Crystal, Space group, Functional, Drude plasma frequency [eV]
PbBaI, P4/nmm, "r2SCAN+rVV10, from the optical spectrum", 4.63